Computed values

## IrZn2BiO8 in Cmmm
r2SCAN results
Pugh's ratio B/G: 2.66
v_l: 5.37 km/s
v_t: 2.68 km/s
Debye velocity: 3.01 km/s
Debye temp.: 397 K
glass limit of κ_lat: 1.2 W m⁻¹ K⁻¹